crystal & symmetry & functional & result \\
\hline
KMnCmWO6 & P21 & hybrid DFT (HSE06) & theoretical energy band gap 3.09 eV \\
tetragonal Pt$_2$RhZn$_3$ & P4/mmm & DFT (r2SCAN) & average volume per atom 13.8 Å³/atom \\
Au2Ga & P21/m & DFT (r2SCAN) & average Bader volume per Au atom 20.9 Å3; average Bader volume per Ga atom 13.2 Å3 \\
tetragonal PZT 25/75 (Pb$_4$ZrTi$_3$O$_{12}$) & I4mm & DFT (r2SCAN) & electron effective mass m* 1.10 m0 \\